DFT results

When the gas-phase dissociative electron attachment e⁻ + SiF3(StBu) → SiF3⁻ + StBu is calculated with ωB97M-V//ωB97X-D3(BJ) (remark: not checked against measurements), the 0 K thermochemical limit for the reaction is 1.60 eV. We ran r²SCAN on Cu at the coincidence interface of Ru(0001) with N-terminated wurtzite AlN(000-1) (substituting on the most compressed Ru site, one solute atom per 0.76 nm², matched at 4:3 surface cells, rotated by 30°, AlN strained by 0.5% and 0.5%) (remark: not checked against measurements; an idealized interface, with no sites tried inside the AlN) and found that its segregation energy relative to a substitutional site in bulk Ru (negative = favorable segregation) is 0.35 eV. When the reaction Ir(hfac)* + O* → Ir(CF3C(O)CC(CF3)O)* + OH* on Ir(211) (hfac: hexafluoroacetylacetonate) is calculated with harmonic transition-state theory on r²SCAN+rVV10//rev-vdW-DF2 (remark: the same calculation in rev-vdW-DF2 missed its lab check on barriers), the lg(k_f/s⁻¹) at 200 °C, site-normalised, unit coverages is -2.0, the lg(k_f/s⁻¹) at 300 °C, site-normalised, unit coverages is 0.7, the lg(k_f/s⁻¹) at 400 °C, site-normalised, unit coverages is 2.6 and the log10 of the reverse rate constant in s⁻¹ at 300 °C, per site at unit coverages is 1.6. When the aqueous cleavage of the Si-O bond of Si(OH)3-OSiH3 (a cluster model of SiO2) by H2F3⁻ (3 further explicit waters, etchant at 1 mol/L, associative path) is calculated with ωB97M-V/SMD//B3LYP-D4 (remark: this method missed its lab check; in ωB97M-V/SMD it lies below a neighboring minimum, so is no barrier from that side), the free energy of the Si–O bond-breaking transition state TS4 relative to the isolated reactants at 25 °C is 33.2 kJ mol⁻¹. We ran RPBE ΔSCF on r²SCAN+rVV10 geometries on an F atom (bonded to 2 Al and Ru of the surface) of reacted WF6 (split into F4W (on Al and Ru) and 2 × F (on Al and Ru)) on clean RuAl(110) slab (adsorbed at a surface density of 1.00 × 10¹⁴ per cm²) (remark: its lab check passed, but had no case like this; other products may be lower) and found that its E_B(F 1s) (E_F = 0, calibrated to one experimental line) is 684.61 eV. We ran ωB97M-V//PBE0-D3(BJ) on the gas-phase reaction Y(EtCp)3 + H2O → Y(EtCp)2(OH) + EtCpH (remark: not checked against measurements) and found that its ΔH(298 K) of reaction is 17.2 kJ mol⁻¹, its reaction Gibbs energy, Δ_rG, at T = 298 K and p = 1 bar is 1 kJ mol⁻¹, its reaction Gibbs energy, Δ_rG, at T = 500 K and p = 1 bar is -11 kJ mol⁻¹ and its reaction Gibbs energy, Δ_rG, at T = 700 K and p = 1 bar is -22 kJ mol⁻¹. We ran r²SCAN+rVV10 on TiBr4 adsorbed on bare monoclinic ZrO2(-111) (coverage 0.75 per nm², intact) and found that its d_min(Br_ads-Zr_surf) is 2.92 Å, its d_min(Ti_ads-O_surf) is 1.74 Å and its largest change in d(Br–Ti) from the free to the adsorbed molecule is 0.390 Å. We ran rev-vdW-DF2 on the reaction CH3NH* → CH2NH* + H* on Al-terminated θ-CuAl2(001) (remark: this method missed its lab check; the barrier may be too low, as DFT didn't follow the whole path) and found that its transition-state energy relative to the adsorbed reactant is 1.41 eV. When the gas-phase dissociative ionization e⁻ + pyrazole → C3H3N2 (SMILES C1=C[N]N=C1) + H⁺ + 2 e⁻ is calculated with PBE0-D3(BJ)//ωB97X-D3(BJ), the 0 K thermochemical limit for the reaction is 18.26 eV. We ran HSE06 (relaxed in HSE06) on the N-for-O substitution in amorphous In-Zn oxide with 1 In to every 2 Zn (oxygen position formerly bound to one zinc (1.88 Å) and two indium atoms (2.03, 2.05 Å)) (remark: a learned potential made the glass; not checked against measurements, and a related check on crystals missed; one site in one model) and found that its E_CBM - E(+/0) is 0.80 eV, its E_CBM - E(0/-) is 0.76 eV, its E(+/-) - E_VBM is 1.31 eV, its E(+/0) - E_VBM is 1.29 eV and its E(0/-) - E_VBM is 1.34 eV. We ran rev-vdW-DF2//r²SCAN+rVV10 on the reaction Al(CH3)3(g) + H* → Al(CH3)2* + CH4(g) (exchange with a surface group; the two bonds swap partners) at a surface Si atom on H-covered 4H-SiC(0001) (0.98 nm² cell) (remark: not checked against measurements) and found that its pre-reaction adsorption energy, negative when bound is -0.37 eV, its reaction energy from separated reactants to separated products is -0.32 eV, its reaction energy excluding product desorption (separated reactants to adsorbed products) is -0.45 eV and its E_des of the gaseous product is 0.12 eV. We ran r²SCAN+rVV10 on the reaction N-SiH2Cl* + NH2 → N-SiHCl* + NH3 (hydrogen abstraction by a radical; following N-H* + SiH2Cl2 → N-SiH2Cl* + HCl; the grafted Si is bonded to one NH of the surface) on (0001) surface of β-Si3N4 covered with NH2 (6.0 nm⁻²) and NH (6.0 nm⁻²) (simulation cell of area 1.50 nm²) (remark: no other adsorption site was searched) and found that its ZPE correction to E_ads (before reaction) is 0.05 eV. When gaseous CoCl(CO) (name: carbonylchlorocobalt) is calculated with ωB97M-V//ωB97X-D3(BJ), the ΔE_relax (cation, neutral geometry → cation geometry) is -0.47 eV. We ran r²SCAN+rVV10 on a Hf atom (in C2H7HfO3; bonded to 3 O, and to 2 O of the surface) of the adsorbed product of the step O-Hf(OMe)3* + H2O → O-Hf(OH)(OMe)2* + MeOH (earlier: Hf(OMe)4 monomer binds at O-H and loses OMe as MeOH) on α-cristobalite SiO2(101) with 4.9 single silanols per nm² (coverage 0.61 per nm²) (remark: the product may have lower forms) and found that its Hf-O bond length (min) is 1.90 Å, its longest Hf–O bond length is 2.04 Å, its minimum adsorbate–substrate bond length d(Hf–O) is 1.95 Å, its d_max(Hf–O_surf) is 2.35 Å and its height above the topmost non-hydrogen atom of the adsorbate-free surface is 1.2 Å. We ran r²SCAN on missing O atom near the interface of a SiO2 film on Si(110) (5.5 Å into a-SiO2 from interface 2, 2 Si neighbors (E_F = E_VBM of Si, μ set by O2 molecules)) (remark: one site in one model; not converged with the cell's size; not checked against measurements) and found that its defect formation energy in charge state +2 is 8.57 eV. We ran ωB97M-V//ωB97X-D3(BJ) on the gas-phase dissociation AlH(NEtMe) → AlH + NEtMe (remark: not checked against measurements) and found that its bond dissociation energy at 0 K is 2.26 eV. We ran r²SCAN on an O atom (bonded to 1 In and 3 Zn at 1.95 to 2.24 Å) in In-Zn-O in the amorphous phase (In:Zn at. ratio 1:1) (pristine, quenched model 2) (remark: such values missed their lab check; a learned potential made the glass) and found that its C_Q(¹⁷O) is 2.74 MHz and its EFG asymmetry parameter η is 0.83. We ran r²SCAN on F on O's site next to a vacancy of Zr in HfZrO4 [Pc] (polar orthorhombic phase, Hf and Zr in alternate (001) planes, charge -3, on the O site with 2 Zr at 2.04 to 2.16 Å and 1 Hf at 2.13 Å, atom: F with 1 Hf at 2.11 Å, 1 Zr at 2.19 Å and 2 O at 2.46 to 2.71 Å, part of the defect) and found that its F Bader charge q (ground state) is -0.77 e. We ran RPBE on a •N=Si2 center near the interface of Si3N4 on Si(001) (4.4 Å into the amorphous Si3N4 from interface 1, total charge 0, reaction: N• + H2 → N-H + H) (remark: one path at one site in one model; the products have a lower arrangement; not checked against measurements) and found that its activation energy of the reverse reaction is 0.27 eV. We ran r²SCAN+rVV10 with HSE06 band edges on a Mg-on-Mo substitution (Mg_Mo) in 2H-MoS2 (growth conditions chosen to minimise the dopant's formation energy, chemical potentials of -3.38 eV (Mg) and -2.94 eV (Mo) referenced to the elements) (remark: the defect may not keep this charge in a larger cell; not checked against measurements) and found that its defect formation energy of the +1 charge state for E_F at the valence band edge is 4.27 eV. When F migration by the interstitial mechanism in Al3Sc [Pm-3m] (under 1 bar each of HF and H2, as if the solution stayed dilute and no compound formed) is calculated with r²SCAN + harmonic transition-state theory (remark: not checked against measurements), the log10 P (permeability in atoms/m/s, T = 100 °C) is 1.1, the log10 P (permeability in atoms/m/s, T = 400 °C) is 8.8 and the log10 P (permeability in atoms/m/s, T = 800 °C) is 12.4. When an O atom (bonded to H and C) of intact adsorbed acetylacetone (enol) on clean (100) surface of silicon with p(2×2) ordering of buckled dimers (adsorbed at a surface density of 0.85 × 10¹⁴ per cm²) is calculated with PBEsol ΔSCF on r²SCAN+rVV10 geometries (remark: not checked against measurements; at best metastable, as a reacted form is lower), the core-level O 1s binding-energy shift (relative to O bonded to H and C in gaseous Hacac) is -1.67 eV. We ran LC-ωPBE-D3(BJ)/SMD//B3LYP-D4 on the aqueous cleavage of the Si-N bond of Si(NH2)2(OH)-NHSiH3 (a cluster model of silicon nitride) by HO2⁻ (keeping its O-O bond) (3 further explicit waters, etchant at 1 mol/L, associative path) (remark: this method missed its lab check; the change with temperature is unreliable; ωB97M-V's Si-N barriers are far below those from measured etch rates) and found that its per-bond log10 TST rate (rate in s⁻¹) for 1 M etchant at T = 80 °C is 4.2. When single Cr atom on S-deficient freestanding monolayer 1T-PtS2, with a closest pair of S atoms removed from the top and bottom surfaces is calculated with HSE06+rVV10 on r²SCAN+rVV10 geometries (remark: the same calculation in r2SCAN+rVV10 missed its lab check; the empty opening is metastable; a lower state that displaces an atom of the sheet isn't counted), the binding energy at the most stable site, relative to the free atom (positive = bound) is 3.05 eV and the relative energy of the deepest site (zero: adatom on pristine sheet) is -1.38 eV.